According to optB88-vdW on rev-vdW-DF2 geometries, an ordered monolayer of the alcohol C4H10O (R-OH → RO* + H*, R = butyl, H* on a surface anion) on bare (10$\bar{1}$0) surface of GaN (grafting density 4.06 molecules/nm², 2 per simulation cell) (remark: this kind of calculation missed its lab check; such changes were mostly too negative) has a surface-dipole contribution to the work function change on coating (vacuum-level step, no band bending) of -0.36 eV.
At the r2SCAN+rVV10 level, a slab model of the monoclinic HfO$_2$ (111) surface (P21/c, free-standing, 6 cation layers) (without passivation, 1 Si_Hf per 49 Å² cell, dopants in the slab's central layers) (remark: not checked against measurements) shows a ΔE$_{sol}$ (reactant α-cristobalite, product m-HfO$_2$) of 2.183 eV per Si and an unsigned change in vacuum-level step relative to the undoped film of 0.29 eV.
According to ωB97M-V//ωB97X-D3(BJ), NiCl$_2$ + AlH(CH$_3$)$_2$ → NiHCl + Al(CH$_3$)$_2$Cl (gas-phase ligand exchange) (remark: not checked against measurements) has a ΔH$_{rxn}$ at 298 K of -30.8 kJ mol⁻¹, a Gibbs free energy of reaction at 100 °C and 1 bar of -37.2 kJ mol⁻¹, a Gibbs free energy of reaction at 200 °C and 1 bar of -39.4 kJ mol⁻¹, a Gibbs free energy of reaction at 300 °C and 1 bar of -41.7 kJ mol⁻¹ and a Gibbs free energy of reaction at 400 °C and 1 bar of -44.0 kJ mol⁻¹.
According to rev-vdW-DF2//r2SCAN+rVV10, the reaction N-H* + VCl4 → N-VCl3* + HCl (first ligand exchange) on β-Si3N4(0001) with 6.0 NH2 and 6.0 NH per nm² (1.50 nm² cell) (remark: r2SCAN+rVV10 missed its lab check on barriers; a lower path may exist) has a barrier height referenced to the adsorbed state of 0.95 eV, an E$_{TS}$ − E(separated reactants) of 0.14 eV and an overall barrier height, largest energy difference between any state and a later, higher one, counting desorption of 0.95 eV.